First-principles data

According to r2SCAN+rVV10, a neutral missing Se atom in antimonselite (Sb2Se3) (Se-rich chemical potential, lattice site 4c, frac. coords. [0.05, 0.25, 0.63]) has a unrelaxed formation energy of 1.96 eV and a change of net moment of 0.0 μB.
At the r²SCAN level, a neutral Cr vacancy in Cu2Cr3HfS8 (space group Pmna) (site 4g at 0.25 0.75 0.25, Cr-rich) shows a unrelaxed formation energy of 5.25 eV and a change of net moment of -5.8 μB.
According to r²SCAN, a neutral O vacancy in Ca3MoO6 (space group P21/c) (site 4e at 0.17 0.18 0.45, O-rich) has a unrelaxed formation energy of 6.44 eV.
At the r²SCAN level, a neutral missing Ba atom in 9M-BaIrO3 (Wyckoff 4i, x = 0.13, y = 0, z = 0.43, barium-rich growth) shows a unrelaxed formation energy of 7.20 eV and a change of net moment of 0.3 μB.
According to r2SCAN+rVV10, a neutral missing In atom in In7AlAs8 (space group F-43m) (Wyckoff 4a, (x, y, z) = (0, 0, 0), In-rich chemical potentials) has a unrelaxed formation energy of 4.37 eV.
At the r2SCAN+rVV10 level, a neutral missing S atom in Mg4TeSe2S (space group P-4m2) (S-rich) shows a unrelaxed formation energy of 5.03 eV and a change of net moment of 0.0 μB.
At the r²SCAN level, a neutral missing Sr atom in tetragonal SrSnO3 (space group I4/mcm) (Sr-rich) (remark: Another defect let the crystal relax to a form that is 4 meV per atom lower, so the crystal is unstable at 0 K) shows a unrelaxed formation energy of 11.04 eV and a change of net moment of 0.0 μB.
At the r²SCAN level, a neutral missing Si atom in CrCoSi (space group Pnma) (Si-rich) shows a unrelaxed formation energy of 4.40 eV and a change of net moment of 1.9 μB.
At the r²SCAN level, a neutral missing F atom in orthorhombic YF3 (8d site (0.17, 0.56, 0.88), F-rich conditions) shows a unrelaxed formation energy of 6.86 eV and a change of net moment of 1 μB.
According to r²SCAN, a neutral missing Hg atom in Hg2GeSiP4 (space group I-4) (Hg-rich chemical potential, lattice site 2c, frac. coords. [0, 0.5, 0.25]) has a unrelaxed formation energy of 2.40 eV and a change of net moment of 0.0 μB.
According to r2SCAN+rVV10, a neutral missing Hg atom in Hg2SnSiAs4 (space group I-4) (Wyckoff 2a, (x, y, z) = (0, 0, 0), Hg-rich chemical potentials) has a unrelaxed formation energy of 2.23 eV and a change of net moment of 0.0 μB.
According to r²SCAN, a neutral missing O atom in Pr3WO6(BO3) (space group P6_3) (O-rich chemical potential, lattice site 6c, frac. coords. [0.2, 0.73, 0.66]) has a unrelaxed formation energy of 5.83 eV and a change of net moment without 4f moments of 0.0 μB.
At the r2SCAN+rVV10 level, a neutral missing Sc atom in Sc4Sb3Te (space group Cmmm) (Wyckoff site 4g, x = 0.26, y = 0, z = 0, scandium-rich environment) shows a unrelaxed formation energy of 2.28 eV and a change of net moment of 0.0 μB.
According to r²SCAN, a neutral missing H atom in CsHIF7 (space group P-1) (H-rich) has a unrelaxed formation energy of 3.91 eV and a change of net moment of 1 μB.
According to r²SCAN, a neutral missing Sc atom in Sc7Ga2Te2 (space group Imm2) (4d site (0, 0.13, 0.4), under Sc-rich conditions) has a unrelaxed formation energy of 1.73 eV and a change of net moment of 2.3 μB.
According to r²SCAN, a neutral Au vacancy in Au3In (space group Pmmn) (site 4e at 0.25 0.0 0.67, Au-rich) has a unrelaxed formation energy of 0.41 eV.